formula  space group  case  functional  remark  E<sub>form</sub> [eV]
ReSTe  I-4m2  Re<sub>i</sub> (q = 0) center, 24 atoms per supercell, pure elements as reference  PET-OMat-S (machine-learned potential)  -  4.62
vacancy-ordered double perovskite rubidium hexachlorotellurate  -  Cl<sub>i</sub> (q = 0) center, 36 atoms per supercell, pure elements as reference  PBE  -  1.19
NbTiCN  P-6m2  V<sub>Nb</sub> (q = 0) center (next to 5 C), 36 atoms per supercell, pure elements as reference  r2SCAN  -  4.57
Mo<sub>3</sub>TaS<sub>8</sub>  P-6m2  Ta<sub>Mo</sub> (q = 0) center (site 1 of 2), 36 atoms per supercell, pure elements as reference  vdW-DF-cx  doubtful: it includes the strain energy of another functional's geometry  -0.46
Ta3Ti2C5  C2/m  neutral C vacancy (site 3 of 3), 30-atom cell, from the pure elements  PBEsol  -  0.66
Ga<sub>2</sub>InAs<sub>3</sub>  P3m1  Ga<sub>As</sub> (q = 0) center (next to 3 Ga and 1 In), 24 atoms per supercell, pure elements as reference  AM05  doubtful: it includes the strain energy of another functional's geometry  1.61
wurtzite tin carbide  P6<sub>3</sub>mc  Sn<sub>C</sub> (q = 0) center, supercell size: 36 atoms, chemical potential limit: C-rich  MACE-MPA-0 (machine-learned potential)  -  0.05
ordered WGe<sub>0.25</sub>Si<sub>1.75</sub>  Amm2  Ge<sub>W</sub> (q = 0) center (next to 10 Si), 24 atoms per supercell, pure elements as reference  r2SCAN  doubtful: it includes the strain energy of another functional's geometry  6.03
Cu<sub>2</sub>O (cuprous oxide)  Pn-3m  V<sub>O</sub> (q = 0) center, supercell size: 48 atoms, chemical potential limit: O-rich  MACE-MPA-0 (machine-learned potential)  -  2.29
sinoite (disilicon dinitride oxide)  -  V<sub>Si</sub> (q = 0) center, 30 atoms per supercell, pure elements as reference  MACE-MPA-0 (machine-learned potential)  -  12.15
Zn<sub>2</sub>BeS<sub>2</sub>Te  Imm2  V<sub>Te</sub> (q = 0) center, 30 atoms per supercell, pure elements as reference  r2SCAN  doubtful: it includes the strain energy of another functional's geometry  2.45
ordered W<sub>0.5</sub>Mo<sub>0.5</sub>Te<sub>2</sub>  P-6m2  V<sub>Te</sub> (q = 0) center (next to 3 W), 24 atoms per supercell, pure elements as reference  rev-vdW-DF2  doubtful  2.84
Ge2SbAsTe5  P3m1  neutral Sb-on-As antisite, 36-atom cell, from the pure elements  revPBE  doubtful: it includes the strain energy of another functional's geometry  -0.17
Ir<sub>3</sub>LaB<sub>2</sub>  P6/mmm  V<sub>B</sub> (q = 0) center, 36 atoms per supercell, pure elements as reference  PBEsol  -  1.03
h-Al<sub>2</sub>Ti  -  Ti<sub>Al</sub> (q = 0) center (site 1 of 3), supercell size: 36 atoms, chemical potential limit: Ti-rich  LAK  doubtful: it includes the strain energy of another functional's geometry  -0.03
Nb<sub>2</sub>ZrCN<sub>2</sub>  I4/mmm  V<sub>Nb</sub> (q = 0) center, 30 atoms per supercell, pure elements as reference  PET-OMat-S (machine-learned potential)  -  1.71
Ta<sub>2</sub>Mo<sub>2</sub>S<sub>7</sub>Se  P3m1  V<sub>Mo</sub> (q = 0) center (site 2 of 2), 36 atoms per supercell, pure elements as reference  PBE+D3(BJ)  -  6.21
CoNiB2  Amm2  neutral B vacancy (site 2 of 2), 24-atom cell, from the pure elements  PBE  -  0.58
1T-titanium diselenide  P-3m1  V<sub>Se</sub> (q = 0) center, supercell size: 27 atoms, chemical potential limit: Ti-rich  PBE+D3(BJ)  -  0.73
alpha-ScHO<sub>2</sub>  -  V<sub>Sc</sub> (q = 0) center, 32 atoms per supercell, pure elements as reference  PBE  -  13.39
WSSe  -  W<sub>S</sub> (q = 0) center in a sheet, 36 atoms per supercell, pure elements as reference  PET-OMat-S (machine-learned potential)  -  6.08
VRb<sub>4</sub>S<sub>4</sub>  P-43m  S<sub>i</sub> (q = 0) center, 36 atoms per supercell, pure elements as reference  PBEsol  doubtful: it includes the strain energy of another functional's geometry  -0.12
Ba3SSe2  P-6m2  neutral Ba vacancy (site 2 of 4), 36-atom cell, from the pure elements  RPBE  doubtful: it includes the strain energy of another functional's geometry  6.10
W<sub>2</sub>MoN<sub>3</sub>  R32  V<sub>Mo</sub> (q = 0) center, 24 atoms per supercell, pure elements as reference  revTPSS  doubtful: it includes the strain energy of another functional's geometry  -1.49
NbTaHf<sub>2</sub>C<sub>4</sub>  P2/m  V<sub>C</sub> (q = 0) center (next to 3 Hf, 1 Nb and 2 Ta), 32 atoms per supercell, pure elements as reference  PBE  doubtful: it includes the strain energy of another functional's geometry  1.04
ZnTe  I-4m2  neutral Zn vacancy, under +1.5% of biaxial strain in the (001) plane, 32-atom cell, Zn-rich  PBE+D3  doubtful: it includes the strain energy of another functional's geometry  2.21
ordered Ga<sub>0.5</sub>Al<sub>1.5</sub>O<sub>3</sub>  R3  Ga<sub>Al</sub> (q = 0) center (site 1 of 3), 40 atoms per supercell, pure elements as reference  SevenNet-0 (machine-learned potential)  -  3.02
TaS2  -  neutral S vacancy in a sheet, 36-atom cell, Ta-rich  r2SCAN  doubtful  0.27
ordered In<sub>0.5</sub>Ga<sub>0.5</sub>Te  Pm  V<sub>Ga</sub> (q = 0) center (site 3 of 3), 24 atoms per supercell, pure elements as reference  r2SCAN  doubtful: it includes the strain energy of another functional's geometry  -0.32
SnSi<sub>2</sub>Ge<sub>3</sub>  Cm  V<sub>Ge</sub> (q = 0) center (site 4 of 4), 36 atoms per supercell, pure elements as reference  LDA  doubtful: it includes the strain energy of another functional's geometry  3.35
ordered Sn<sub>0.5</sub>Si<sub>0.5</sub>C  P3m1  V<sub>C</sub> (q = 0) center (next to 4 Si), 32 atoms per supercell, pure elements as reference  MACE-MPA-0 (machine-learned potential)  -  2.53
ordered GaSe<sub>0.75</sub>S<sub>0.25</sub>  P3m1  V<sub>Se</sub> (q = 0) center (site 3 of 3), 32 atoms per supercell, pure elements as reference  SevenNet-0+D3(BJ) (machine-learned potential)  -  2.30